Calculated properties

## pristine Ir(111), surface Ir atom (bonded to 9 Ir, and to Hf of the adsorbate; level with the adsorbate-free surface's top heavy atom; one of 2 alike) beside intact adsorbed Hf(NMe2)4, adsorbate coverage of 0.98 per nm²
RPBE ΔSCF on r2SCAN+rVV10 geometries results
remark: its lab check passed, but had no case like this
Ir 4f7/2 core-level binding energy (CLBE, Fermi-level reference, aligned to one measured peak): 60.26 eV
ΔEB(Ir 4f7/2) relative to the substrate line: -0.55 eV